First-principles data

Q: What does hybrid DFT (HSE06) give for Sn(Al) (10-fold site) in LaAl [Cmcm] (1 of 16 replaced)?
A: The substitution energy is -0.51 eV.

Q: What does DFT (r2SCAN) give for Zr3Pt3Al2Ga [Amm2] (remark: doubtful: it relaxed to a cell whose proportions differ from the given one's by over 8%)?
A: The formation energy is -1.11 eV per atom.

Task: estimate the DFT (r2SCAN) result for Zn(Ge) (next to 2 Ge and 8 Hf) in Hf4MoGe3 [C2/c] (1 of 12 replaced).
Answer: substitution energy 0.94 eV

Task: estimate the MACE-MPA-0 (machine-learned potential) result for Ca2NiCu [R3m].
Answer: elastic constant C44 7.53 GPa, Poisson's ratio (Hill average) 0.283, longitudinal speed of sound in a polycrystal 3.575 km/s, transverse speed of sound in a polycrystal 1.965 km/s and elastic Debye temperature 218.9 K

Q: What does r2SCAN+D3(BJ) give for a neutral Ta vacancy in Zr2TaSe5Te [P1] (36-atom cell)?
A: The mean outward shift of the defect site's first shell of neighbours is 0.095 Å and the largest shift of a host atom is 0.157 Å.

Q: What does DFT-PBEsol give for a (100) surface slab of Ba2TiSe4 (approximately 7 Å thick, indexed in the ordered unit cell, with S on the outermost Se sites) (remark: doubtful: the smearing may have much effect on the result)?
A: The ionization energy is 4.15 eV.

Q: What does DFT (r2SCAN) give for Sc4GaGeC2 (11-20) [P-6m2] (thickness t = 8.2 Å)?
A: The mean distance to the nearest neighbour is 2.283 Å, the distance between the film's outermost nuclei is 6.445 Å and the shortest distance between two atoms is 2.129 Å.

Task: estimate the PET-OMat-S (machine-learned potential) result for V2MoAu (1 1 0) [P4/mmm] (thickness t = 6.6 Å).
Answer: surface energy 2.04 J/m²